Calculated properties

At the r2SCAN meta-GGA level, SrCaGe$_{2}$Se$_{4}$ [P2/m] (-2.4% (001) biaxial strain) shows a cell volume per atom of 25.0 Å³ per atom.

At the HSE06 hybrid DFT level, SnZn$_{3}$Se$_{2}$Te$_{2}$ [R3m] shows a computed band gap E$_{g}$ of 1.05 eV.

According to BEEF-vdW, MgPb3S3Se [R3m] has a computed E$_{g}$ (direct) of 0.896 eV.

According to r2SCAN+rVV10, CaZrPt2 [P4/mmm] (remark: doubtful) has an average DOS within approximately ±0.2 eV of the Fermi level of 0.538 states/eV per atom and a mean Fermi speed of 5.471 10⁵ m/s.